Q: What does HSE06 give for the vacancy-vacancy pair (V_B–V_N) in cubic BN (charge +1, spin 1/2, about Cs symmetry, nucleus: B with 4 N at 1.52 to 1.58 Å, 1.52 Å from the atom with the most spin, mean of 2 alike)?
A: The ¹¹B quadrupolar coupling constant CQ is -0.61 MHz, the η is 0.79, the spin density integrated over the atom's Voronoi cell is -0.004 electrons, the PAW-sphere s spin population of the atom is -0.004 electrons and the net p-electron spin within the atom's projector augmented-wave sphere is -0.011 electrons.